{"formula": "dissociative electron attachment to gas-phase TiF3(NH2) forming NH2⁻ and TiF3", "xc": "ωB97M-V//ωB97X-D3(BJ)", "remark": "not checked against measurements", "thermochemical threshold energy at 0 K [eV]": 2.75}
{"formula": "gas-phase dissociative ionization e⁻ + AsH2Et → AsHEt + H⁺ + 2 e⁻", "xc": "ωB97M-V//ωB97X-D3(BJ)", "remark": "not checked against measurements", "thermochemical threshold energy at 0 K [eV]": 16.54}
{"formula": "dissociative ionization of gaseous La(SH) to La + SH⁺ + 2 e⁻ by electron impact", "xc": "CCSD(T)//ωB97X-D3(BJ)", "remark": "not checked against measurements; spin-contaminated; an atom's spin-orbit lowering may be too small", "thermochemical threshold energy at 0 K [eV]": 14.08}
{"formula": "gas-phase dissociative ionization e⁻ + GeMe2 → GeMe + CH3⁺ + 2 e⁻", "xc": "CCSD(T)//ωB97X-D3(BJ)", "remark": "not checked against measurements; a structure keeps a stray imaginary mode", "thermochemical threshold energy at 0 K [eV]": 12.54}
{"formula": "electron ionization of gaseous RuF2(OH) with neutral loss of RuF2 to leave OH⁺ and 2 free electrons", "xc": "ωB97M-V//ωB97X-D3(BJ)", "remark": "not checked against measurements", "thermochemical threshold energy at 0 K [eV]": 15.39}
{"formula": "gas-phase ion-pair formation e⁻ + Nb(vinyl)Cl4 → Nb(vinyl)Cl3⁺ (rearranged) + Cl⁻ + e⁻", "xc": "ωB97M-V//ωB97X-D3(BJ)", "remark": "not checked against measurements", "thermochemical threshold energy at 0 K [eV]": 6.80}
{"formula": "dissociative ionization of gaseous Ga(AsH3) to Ga + AsH3⁺ + 2 e⁻ by electron impact", "xc": "PBE0-D3(BJ)//ωB97X-D3(BJ)", "remark": "not checked against measurements", "thermochemical threshold energy at 0 K [eV]": 9.95}
{"formula": "the gas-phase dissociative ionization e⁻ + MoI2 → MoI + I⁺ + 2 e⁻", "xc": "r²SCAN-D4//ωB97X-D3(BJ)", "remark": "not checked against measurements; includes a large, rough spin-orbit shift", "thermochemical threshold energy at 0 K [eV]": 13.00}
{"formula": "electron ionization of gaseous RuF2(CO)2 with neutral loss of RuF2(CO) to leave CO⁺ and 2 free electrons", "xc": "ωB97M-V//ωB97X-D3(BJ)", "remark": "not checked against measurements; a ground state's spin is unsure", "thermochemical threshold energy at 0 K [eV]": 15.30}
{"formula": "Ru⁻ production from gas-phase RuO by electron attachment with O atom loss", "xc": "PBE0-D3(BJ)//ωB97X-D3(BJ)", "remark": "not checked against measurements; an atom's spin-orbit lowering may be too small", "thermochemical threshold energy at 0 K [eV]": 3.89}
{"formula": "gas-phase dissociative electron attachment e⁻ + HfCl(NMe2)3 → HfCl(NMe2)2 + NMe2⁻", "xc": "ωB97M-V//ωB97X-D3(BJ)", "remark": "not checked against measurements", "thermochemical threshold energy at 0 K [eV]": 3.76}
{"formula": "dissociative (e,2e) reaction of gas-phase GeH2Cl2 leading to neutral GeHCl2 and the H⁺ ion", "xc": "PBE0-D3(BJ)//ωB97X-D3(BJ)", "remark": "not checked against measurements", "thermochemical threshold energy at 0 K [eV]": 16.90}